Computed values

When RbBrCl2 (R-3m, no. 166) is calculated with r²SCAN, the c13 is 5.38 GPa, the c33 is 37.93 GPa, the c44 is 6.12 GPa, the ν (Hill average) is 0.304, the polycrystalline longitudinal sound velocity is 2.644 km s⁻¹ and the v_t (polycrystal) is 1.404 km s⁻¹.

When LiNbO3-type magnesium titanate is calculated with r²SCAN, the c13 is 101.4 GPa, the c33 is 286.6 GPa, the c44 is 82.74 GPa, the ν (Hill average) is 0.280, the polycrystalline longitudinal sound velocity is 8.814 km s⁻¹ and the v_t (polycrystal) is 4.876 km s⁻¹. When MgTiO3 (ilmenite structure, R-3) is measured, the longitudinal speed of sound is 8.38 km/s (polycrystal) and the transverse speed of sound is 4.49 km/s (polycrystal).

When VAuAl (P63/mmc, no. 194) is calculated with HSE12 (remark: not the ground state), the c13 is 53.06 GPa, the c33 is 190.6 GPa, the c44 is 43.85 GPa, the largest local magnetic moment (spin contribution) is 2.621 μB, the ν (Hill average) is 0.276 and the polycrystalline longitudinal sound velocity is 4.710 km s⁻¹.

When WRu2Ni (P4/mmm) is calculated with GGA-PBEsol, the c13 is 259.6 GPa, the c33 is 453.6 GPa, the c44 is 216.0 GPa, the ν (Hill average) is 0.276, the polycrystalline longitudinal sound velocity is 6.202 km s⁻¹ and the v_t (polycrystal) is 3.448 km s⁻¹.

We ran GGA-PBEsol on ZnCd3Te4 (R3m) and found that its c13 is 28.90 GPa, its c33 is 74.53 GPa, its c44 is 13.67 GPa, its ν (Hill average) is 0.337, its polycrystalline longitudinal sound velocity is 3.308 km s⁻¹ and its v_t (polycrystal) is 1.639 km s⁻¹.

When HgGaCl (P3m1, no. 156) is calculated with r2SCAN+rVV10, the c13 is 18.92 GPa, the c33 is 21.23 GPa, the c44 is 10.28 GPa, the ν (Hill average) is 0.415, the polycrystalline longitudinal sound velocity is 2.055 km s⁻¹ and the v_t (polycrystal) is 0.782 km s⁻¹.

When MgCdHgSe3 (P-4m2, no. 115) is calculated with GGA-PBEsol, the c13 is 44.04 GPa, the c33 is 58.16 GPa, the c44 is 21.57 GPa, the ν (Hill average) is 0.365, the polycrystalline longitudinal sound velocity is 3.481 km s⁻¹ and the v_t (polycrystal) is 1.604 km s⁻¹.

When Ga4Al3N7 (R3m) is calculated with r²SCAN, the c13 is 77.05 GPa, the c33 is 623.1 GPa, the c44 is 158.1 GPa, the ν (Hill average) is 0.210, the polycrystalline longitudinal sound velocity is 9.109 km s⁻¹ and the v_t (polycrystal) is 5.521 km s⁻¹.

When BeMg3S2Te2 (R3m, no. 160) is calculated with GGA-PBEsol, the c13 is 31.91 GPa, the c33 is 91.61 GPa, the c44 is 11.68 GPa, the ν (Hill average) is 0.345, the polycrystalline longitudinal sound velocity is 4.673 km s⁻¹ and the v_t (polycrystal) is 2.275 km s⁻¹.

We ran GGA-PBEsol on WPtNi (I4mm, no. 107) and found that its c13 is 214.0 GPa, its c33 is 376.9 GPa, its c44 is 160.7 GPa, its direction-averaged Drude plasma frequency is 5.722 eV, its ħω_p,ab is 6.233 eV and its Drude plasma energy ħω_p along the c axis is 4.530 eV.

When V2SiO5 (I41/amd, no. 141) is calculated with GGA-PBEsol, the c13 is 135.5 GPa, the c33 is 235.9 GPa, the c44 is 92.25 GPa, the largest local magnetic moment (spin contribution) is 1.412 μB, the ν (Hill average) is 0.309 and the polycrystalline longitudinal sound velocity is 8.889 km s⁻¹.

When Co3GeAl2 (P4/mmm, no. 123) is calculated with GGA-PBEsol, the c13 is 149.8 GPa, the c33 is 265.9 GPa, the c44 is 110.6 GPa, the largest local magnetic moment (spin contribution) is 0.545 μB, the ν (Hill average) is 0.303 and the polycrystalline longitudinal sound velocity is 6.469 km s⁻¹.